{"compound": "Au4PbSiP4", "space_group": "Amm2, no. 38", "method": "WC", "remark": "doubtful: it includes the strain energy of another functional's geometry", "mixing enthalpy with respect to Cmcm Au2PbP2 and Cmcm Au2SiP2 [meV atom⁻¹]": -14.25}